{"compound": "Cs2RbNbOF5", "space_group": "I4mm", "method": "TM", "electronic density of states near the Fermi level (within about 0.2 eV) [states/eV per atom]": 0.548}
{"compound": "BaNi2Ga5", "space_group": "Immm", "method": "HSE06", "electronic density of states near the Fermi level (within about 0.2 eV) [states/eV per atom]": 0.261}
{"compound": "CdSn4Se5", "space_group": "I4/mmm", "method": "PBEsol", "calculated band-gap energy [eV]": 0.0}
{"compound": "YSc2In3N6", "space_group": "Cm", "method": "HSE06", "calculated band-gap energy [eV]": 2.2}